DFT results

We ran r2SCAN+rVV10 on the reaction SiH2(NEt2)2 → C8H21N2Si* + H* (by C-H scission; SiH2(NEt2)2 = bis(diethylamino)silane) at a full inhibitor layer of aniline (bound by aniline → C6H6N* + ½ H2; 2.6 per nm²) on clean Mo(110) surface (1.54 nm² cell) and found that its QTAIM charge of the reacting C atom at the transition state is -0.22 e and its QTAIM charge of the reacting H atom at the transition state is -0.20 e.
We ran r2SCAN+rVV10 on the reaction SiF4(g) → SiF3* + F* (dissociative adsorption; SiF3 goes to the C atom and F to the Si atom) at two bonded surface atoms (bare Si and bare C) on otherwise H-covered (11-20) surface of 4H-SiC (1.07 nm² cell) and found that its qB(reacting C, TS) is -2.78 e and its qB(reacting F, TS) is -0.91 e.
When the reaction Ru(chd)(CO)3 → C9H7O3Ru* + H* (by C-H scission; Ru(chd)(CO)3 = tricarbonyl(1,3-cyclohexadiene)ruthenium) at a full inhibitor layer of 3-hexyne (bound by hexyne → C6H9* + ½ H2; 3.2 per nm²) on bare Ru(0001) (1.57 nm² cell) is calculated with r2SCAN+rVV10 (remark: an unconfirmed saddle; the inhibitors move aside, over an unknown barrier), the QTAIM charge of the reacting C atom at the transition state is -0.09 e and the QTAIM charge of the reacting H atom at the transition state is -0.14 e.
When the reaction Hf(NMe2)4 → C8H23HfN4* + H* (by C-H scission; Hf(NMe2)4 = tetrakis(dimethylamido)hafnium) at a full inhibitor layer of methanesulfonic acid (bound by MeSO3H → CH3SO3* + ½ H2; 5.4 per nm²) on clean Cu(111) surface (1.48 nm² cell) is calculated with r2SCAN+rVV10 (remark: an inhibitor lifts off the surface, over an unknown barrier; an unconfirmed saddle; includes a rearrangement of the surface; the inhibitors move aside, over an unknown barrier; the reference layer relaxed to a lower form), the QTAIM charge of the reacting C atom at the transition state is 0.50 e and the QTAIM charge of the reacting H atom at the transition state is -0.14 e.